First-principles data

Q: What does PBEsol+DMFT give for HfTa2CrC4 (hafnium tantalum chromium carbide) (C2/m)?
A: The maximum PM-phase persistent d-shell moment is 1.938 μB and the largest unscreened (instantaneous) d-shell local moment is 2.555 μB.

Q: What does rVV10 give for NO2 (P-1) (at 6 GPa) (remark: doubtful)?
A: The electron band mass is 1.82 mₑ.